With r²SCAN, we obtain for Hg2CdZnS4 (space group I-42m) an electrons per atom (filled shells, S 3p) of 5.1 and a band centre from the valence band top (filled shells, S 3p) of -2.49 eV.
With r²SCAN, we obtain for Zr3Fe2Si3 (space group Cmcm) an electrons per atom (filled shells, Zr 4d) of 3.2, a band centre from the Fermi level (filled shells, Zr 4d) of -2.21 eV, an electrons per atom (filled shells, Fe 3d) of 6.9, a band centre from the Fermi level (filled shells, Fe 3d) of -2.40 eV, an electrons per atom (filled shells, Si 3p) of 3.1 and a band centre from the Fermi level (filled shells, Si 3p) of -3.41 eV.